At the r2SCAN+rVV10 level, CoAuSn2 [P-3m1] shows a modulus of rigidity of 47 GPa and an elastic modulus of 124 GPa.